{"formula": "pristine (110) surface of rutile GeO2", "case": "ordered monolayer of the phosphonic acid C10H6F17O3P (R-PO(OH)2 → RPO3H* + H*, R = 1H,1H,2H,2H-perfluorodecyl, H* on a surface anion), coverage 2.24 molecules nm⁻², 2 per surface cell", "xc": "optB88-vdW on rev-vdW-DF2 geometries", "remark": "not checked against measurements; sensitive to the slab's thickness; protons moved, so the layer isn't quite the equation's product", "reaction energy per molecule (from the uncoated surface and the gas, negative if favourable) [eV]": -4.16}